Computed values

With DFT (r2SCAN), we obtain for interstitial O neighboring interstitial H in beta-trisilicon tetranitride (defect charge of +1) a q_Bader(N) for one atom 3.1 Å from the defect center of -2.31 e, a q_Bader(N) for one atom 3.2 Å from the defect center of -2.31 e, a q_Bader(N) for one atom 3.9 Å from the defect center of -2.31 e, a q_Bader(N) for one atom 4.2 Å from the defect center of -2.31 e and a q_Bader(N) for one atom 4.4 Å from the defect center of -2.30 e.